Within rSCAN, CoPdSn2 (space group P-3m1) (remark: doubtful: it includes the strain energy of another functional's geometry) is found to have an E_form of -0.16 eV/atom.
Pt4MgGa5 (space group Cm) (-1% uniaxial strain along [001]) was studied in r²SCAN, where its atomic volume equals 16.5 Å^3/atom.